Calculated properties

CoGa₂V (Pnma) by r2SCAN meta-GGA → largest atomic moment 1.80 μB, magnetisation 0.00 T, size of the spin polarisation at Fermi level 0.00 %, lead of parallel spins over the best other order -52 meV per magnetic atom
MgNiO₂ (R3̄m) by r²SCAN+U → largest atomic moment 1.69 μB, magnetisation 0.00 T, lead of parallel spins over the best other order -3 meV per magnetic atom
Ni6Pd (R-3) by r2SCAN meta-GGA → largest atomic moment 0.85 μB, magnetisation 0.73 T, size of the spin polarisation at Fermi level 78 %, lead of parallel spins over the best other order 81 meV per magnetic atom
Zr2V3Al (P63/mmc) by r2SCAN meta-GGA → largest atomic moment 1.45 μB, magnetisation 0.10 T, size of the spin polarisation at Fermi level 7 %, lead of parallel spins over the best other order -7 meV per magnetic atom